Q: What does DFT-PBEsol give for a Ga-for-Be substitution (GaBe) in BeSr3N2O [P4/mmm] (substitution level 1/4) (remark: doubtful)?
A: The net spin moment of the cell is 0.332 μB and the largest spin moment on one atom is 0.032 μB.

Q: What does DFT-r2SCAN give for a Ta-for-Lu substitution (Ta(Lu)) in scheelite-type VLuO4 [I41/a] (substitution level 1/4)?
A: The net spin moment of the cell is 2 μB and the largest spin moment on one atom is 0.916 μB.

Q: What does EV93 give for a neutral Br vacancy (VBr) in Bi2MnMgS4Br2 [C2/m] (30-atom supercell) (remark: not the ground state; doubtful: the moment doesn't fit the electron count, so bands are partly filled on this k-mesh)?
A: The net spin moment of the cell is 14.56 μB and the largest spin moment on one atom is 4.365 μB.

Task: estimate the v2-sregTM result for a S-for-Cl substitution (SCl) (6-fold site) in RbCl2 (rubidium chloride) [I4/mmm] (substitution level 1/20).
Answer: net spin moment of the cell 1.004 μB and largest spin moment on one atom 0.396 μB

Task: estimate the DFT-HSE06 result for a Lu-for-Ti substitution (LuTi) in baddeleyite TiO2 (substitution level 1/8) (remark: doubtful).
Answer: net spin moment of the cell 0.250 μB and largest spin moment on one atom 0.109 μB

Task: estimate the r²SCAN+D3(BJ) result for a neutral O vacancy (next to 2 Ti) in Ba3Ti2SnO9 [Cmm2] (30-atom cell).
Answer: net spin moment of the cell 2 μB and largest spin moment on one atom 0.264 μB

Q: What does DFT-r2SCAN give for a N-for-O substitution (N(O)) (site 1 of 3) in BaTiV2O8 (barium titanium vanadium oxide) [C2/m] (substitution level 1/32)?
A: The net spin moment of the cell is 1 μB and the largest spin moment on one atom is 0.620 μB.

Task: estimate the TASK result for Sb substituting for Ge in Li2SnGeS4 [Cm] (1 in 4).
Answer: net spin moment of the cell 1 μB and largest spin moment on one atom 0.190 μB

Q: What does M06-SX give for a neutral O vacancy (VO) (site 1 of 3) in layered perovskite Ta2SrK2O7 (24-atom supercell) (remark: doubtful)?
A: The net spin moment of the cell is 0.500 μB and the largest spin moment on one atom is 0.030 μB.

Q: What does DFT (LDA) give for a neutral Ga vacancy (VGa) (site 2 of 2) in Ga2Zn3Ge3N8 [P-4] (32-atom supercell) (remark: doubtful: the moment doesn't fit the electron count, so bands are partly filled on this k-mesh)?
A: The net spin moment of the cell is 1.624 μB and the largest spin moment on one atom is 0.371 μB.

Q: What does DFT (LDA) give for a Pb-for-Na substitution (PbNa) (site 1 of 2) in TlNa2SbI6 [R3] (substitution level 1/8) (remark: doubtful)?
A: The net spin moment of the cell is 0.382 μB and the largest spin moment on one atom is 0.033 μB.

Task: estimate the DFT-r2SCAN result for a Sb-for-Mg substitution (SbMg) in cubic MgRbCl3 (substitution level 1/7).
Answer: net spin moment of the cell 1 μB and largest spin moment on one atom 0.456 μB